Computed values

perovskite GdScO3, (110) film at +2% biaxial strain, space group Pnma by PBEsol (remark: not checked against measurements) → softest optical mode frequency at Γ (20 atoms per cell, LO-TO splitting not included) 83 cm-1, frequency of the hardest optical Γ mode in the 20-atom cell with no LO-TO correction 660 cm-1
a 2-atom Sn cluster on W(110), with half a layer of O in threefold hollows (2×1), lowest form found, unreacted with the surface by RPBE (remark: the same calculation in r2SCAN+rVV10 missed its lab check) → cluster binding energy per atom vs. separated adatoms on the surface (positive = bound) 0.00 eV, E_(N−1) + E1 − EN (adsorbed clusters and isolated adatom) -0.01 eV, binding energy per atom relative to free atoms (positive = bound) 2.82 eV
HfS2 (P-3m1) with Nb on 2.08% of the Hf sites (3.1×10²⁰ cm⁻³), bulk layered crystal, periodic array of neutral dopants, at the undoped r2SCAN+rVV10 lattice, site symmetry 2/m, no spin-orbit coupling by r2SCAN on r2SCAN+rVV10 geometries (remark: not checked against measurements; another form is close in energy, and other methods may prefer it; one dopant per cell can't show mixed charge states) → number of free carriers each dopant contributes to the host bands 0.00
CoCp(CO)2 adsorbed on a free monolayer of MoS2, with one top S in 16 missing, coverage 0.72 per nm², intact by RPBE-D3//r2SCAN+rVV10 (remark: not checked against measurements; at best metastable, as a reacted form is lower in r2SCAN+rVV10) → energy of adsorption, negative when adsorption is favorable -0.65 eV